First-principles data

compound & case & functional & remark & reaction energy (from the separated reactants to the product) [eV] \\
\hline
clean Au(111) & etch step ClF3(g) → ClF2 (on 2 Au) + F (on 2 Au) (ClF3 breaking its Cl-F bond), periodic surface cell, 1.16 nm² in area & RPBE//r2SCAN+rVV10 & not checked against measurements & -1.57 \\